Simulation summary

## ZrFe4Au (No. 216)
r2SCAN with spin–orbit coupling results
spin contribution to the magnetization: 1.26 T

## MnPd4Ag3 (No. 139)
r2SCAN with spin–orbit coupling results
spin contribution to the magnetization: 0.44 T

## GaCr4Te8 (No. 216)
r2SCAN with spin–orbit coupling results
spin contribution to the magnetization: 0.37 T

## Zr6MnSi2 (P-62m)
r2SCAN with spin–orbit coupling results
spin contribution to the magnetization: 0.14 T

## ZrCo4Sn (No. 216)
r2SCAN with spin–orbit coupling results
spin contribution to the magnetization: 0.84 T

## PaGeV2O8 (No. 35)
r2SCAN with spin–orbit coupling results
spin contribution to the magnetization: 0.09 T

## ordered V3Ge0.5Si0.5 (No. 200)
r2SCAN with spin–orbit coupling results
spin contribution to the magnetization: 0.15 T

## Pd2MnIn (No. 225)
r2SCAN with spin–orbit coupling results
spin contribution to the magnetization: 0.81 T

## Fe3Ni2Pd (No. 65)
r2SCAN with spin–orbit coupling results
spin contribution to the magnetization: 1.69 T

## Rb2Eu2BiSb (No. 99)
r2SCAN with spin–orbit coupling results
spin contribution to the magnetization: 0.62 T

## VMoCr2 (No. 225)
r2SCAN with spin–orbit coupling results
spin contribution to the magnetization: 0.13 T

## Ti7VN8 (No. 225)
r2SCAN with spin–orbit coupling results
spin contribution to the magnetization: 0.10 T

## CsCl-type iron rhodium
r2SCAN with spin–orbit coupling results
spin contribution to the magnetization: 1.95 T
expt.: saturation moment per atom = 1.85 μB (CsCl-type, polycrystal, 52.0 at.% Rh; high-temperature ferromagnetic phase, extrapolated to 0 K, magnetization)

## TiFeGe (No. 62)
r2SCAN with spin–orbit coupling results
spin contribution to the magnetization: 0.55 T

## Cs2RhCl2F4 (No. 139)
r2SCAN with spin–orbit coupling results
spin contribution to the magnetization: 0.06 T

## LaCo2Zn (Pmma)
r2SCAN with spin–orbit coupling results
spin contribution to the magnetization: 0.49 T

## Eu2H3Br (No. 164)
r2SCAN with spin–orbit coupling results
spin contribution to the magnetization: 1.61 T

## CrCo4Ni (No. 123)
r2SCAN with spin–orbit coupling results
spin contribution to the magnetization: 1.33 T

## ScFe4B2 (No. 65)
r2SCAN with spin–orbit coupling results
spin contribution to the magnetization: 1.32 T

## FeZn3 (P4/mmm)
r2SCAN with spin–orbit coupling results
spin contribution to the magnetization: 0.58 T